DFT results

HSE06 hybrid DFT run on ZrTi2Si2 in P4/mbm finished: computed band gap = 0.00 eV
DFT (PBEsol) run on ordered Mg0.4Cd0.6S0.2Se0.8 in R3m, -0.75% (0001) biaxial strain finished: volume = 26.4 Å³ per atom